Simulation summary

According to MACE-MPA-0 (machine-learned potential), orthorhombic As1 Ga2 Sb1 (space group No. 44) has a volume of 28.7 Å³ per atom.

According to DFT (PBEsol), CoPd2Zn (space group P4mm) has a heat of formation of -0.13 eV per atom.